Calculated properties

Al3GaAs3Sb (space group Amm2); HISS; conduction-band effective mass: 0.12 mₑ
Ca3AsBrCl2 (space group P4/mmm); vdW-DF2; conduction-band effective mass: 0.44 mₑ
ZnCdMg2S4 (space group I-42m); TASK; conduction-band effective mass: 0.29 mₑ
Rb4ClBr3 (space group Pm-3m); DFT-PBEsol; conduction-band effective mass: 0.38 mₑ
TaIrCoAl (space group R3m); MS1; conduction-band effective mass: 0.29 mₑ
MgAg2SnS4 (space group I-4); BEEF-vdW; conduction-band effective mass: 0.18 mₑ
CuMgP (space group F-43m); OFR2 (remark: doubtful); conduction-band effective mass: 0.12 mₑ
Ga5InP6 (space group Pmm2); DFT-r2SCAN (remark: doubtful); conduction-band effective mass: 0.32 mₑ
Ba2GeO4 (space group Fddd); DFT-HSE06; conduction-band effective mass: 0.39 mₑ
Mg3BN3 (space group P4/mmm); DFT-HSE06; conduction-band effective mass: 0.32 mₑ
Al3AgAs2Se2 (space group P-4m2); DFT (LDA); conduction-band effective mass: 0.13 mₑ
AlInLi2SeS3 (space group Cm); DFT-r2SCAN; conduction-band effective mass: 0.28 mₑ
WBa3O6 (space group C2/m); DFT-PBEsol; conduction-band effective mass: 0.73 mₑ
ZnB2GeO6 (space group R-3); r2SCAN+rVV10; conduction-band effective mass: 0.61 mₑ
Ag2HgSiSTe3 (space group Cm); TM; conduction-band effective mass: 0.22 mₑ
OsAgCsO4 (space group I-4); DFT (LDA); conduction-band effective mass: 0.80 mₑ